Calculated properties

## Co6 P6 Ti1 Zr2 (space group Fmmm)
r2SCAN results
mean nearest-neighbour (NN) distance of titanium for a coordination number of 16: 2.877 Å